Task: estimate the DFT (r2SCAN) result for Cl substituting for O (site 1 of 4) in BaNb7O9 (space group P4/mmm) (1 in 18).
Answer: energy of substitution 3.3 eV

Task: estimate the DFT (LDA) result for a P-for-Se substitution (P_Se) (site 2 of 6) in AlIn3Se6 (space group Cm) (1 out of 18) (remark: doubtful: it includes the strain energy of another functional's geometry).
Answer: energy of substitution 2.2 eV